Within HSE06 ΔSCF on r2SCAN+rVV10 geometries, a surface Hf atom (bonded to 6 O, and to F of the adsorbate; 1.2 Å below the adsorbate-free surface's top heavy atom) beside intact adsorbed hexafluorobutadiene on bare monoclinic HfO2(-111) (coverage 0.76 per nm²) (remark: its lab check passed, but had no case like this; its calibration, in a metal, may not carry over; at best metastable, as a reacted form is lower; less sure for a transition metal in a compound) is found to have a Hf 4f7/2 core-level binding energy (CLBE, from the surface's pre-adsorption vacuum level, aligned to one measured peak) of 21.89 eV.